Calculated properties

At the rSCAN level, the lithium tantalum niobium oxide Li$_2$TaNbO$_6$ (space group Pmm2) shows a calculated widest gap near the Fermi level of 2.392 eV and a calculated gap between filled and empty levels of 2.392 eV.